Computed values

Q: What does r²SCAN+rVV10 give for trigonal Co2SeS3 [P-3m1]?
A: The average QTAIM atomic volume of Co is 9.2 Å3, the average QTAIM atomic volume of Se is 20.0 Å3 and the average QTAIM atomic volume of S is 18.4 Å3.

Task: estimate the DFT (r2SCAN) result for monoclinic InMg6Ba2 [C2/m].
Answer: average QTAIM atomic volume of Ba 32.4 Å3, average QTAIM atomic volume of Mg 25.8 Å3 and average QTAIM atomic volume of In 54.0 Å3

Q: What does DFT (r2SCAN) give for orthorhombic Mo8VNb3 [Immm]?
A: The average QTAIM atomic volume of Nb is 14.7 Å3, the average QTAIM atomic volume of V is 11.4 Å3 and the average QTAIM atomic volume of Mo is 17.0 Å3.

Q: What does r²SCAN+rVV10 give for trigonal NiTa2S4 [P-3m1]?
A: The average QTAIM atomic volume of Ni is 9.8 Å3, the average QTAIM atomic volume of Ta is 13.0 Å3 and the average QTAIM atomic volume of S is 19.9 Å3.

Q: What does DFT (r2SCAN) give for orthorhombic V3CAs [Cmcm]?
A: The average QTAIM atomic volume of V is 9.9 Å3, the average QTAIM atomic volume of C is 10.9 Å3 and the average QTAIM atomic volume of As is 19.4 Å3.

Task: estimate the DFT (r2SCAN) result for Fe7Ni5P4 [P1].
Answer: average QTAIM atomic volume of Fe 10.3 Å3, average QTAIM atomic volume of Ni 10.5 Å3 and average QTAIM atomic volume of P 13.2 Å3

Q: What does DFT (r2SCAN) give for tetragonal Ga4Zn3CuLa2 [P-4m2]?
A: The average QTAIM atomic volume of La is 22.7 Å3, the average QTAIM atomic volume of Cu is 16.8 Å3, the average QTAIM atomic volume of Zn is 17.3 Å3 and the average QTAIM atomic volume of Ga is 19.5 Å3.

Q: What does DFT (r2SCAN) give for triclinic IrMgLa3 [P-1]?
A: The average QTAIM atomic volume of La is 29.8 Å3, the average QTAIM atomic volume of Mg is 35.6 Å3 and the average QTAIM atomic volume of Ir is 31.6 Å3.